Computed values

compound; space group; system; method; atomic volume [Å³/atom]
SrAuGa3; I4mm, tetragonal; -; GGA-PBEsol; 21
Ti4AuCu; P4/mmm; -; PET-OMat-S (machine-learned potential); 16
FeSi; Pm-3m; at 12 GPa; MS2; 10
LaBiInS4Cl; Cm, monoclinic; -; WC; 23